Computed values

1. monoclinic HfO$_{2}$(001) after fluorination, with 7.6 F atoms/nm² in bridge sites, surface Hf atom (bonded to 4 O and 2 F, and to Cl of the adsorbate; 1.0 Å below the adsorbate-free surface's top heavy atom) beside intact adsorbed HfCl4, at a coverage of 0.95/nm²: HSE06 ΔSCF on r²SCAN+rVV10 geometries (remark: its lab check passed, but had no case like this; one of several forms of this termination; the surface is metastable, as it has a lower form; its calibration, in a metal, may not carry over; less sure for a transition metal in a compound) core-level Hf 4f7/2 binding energy (from the vacuum level of the adsorbate-free surface, calibrated to one measured line) 22.65 eV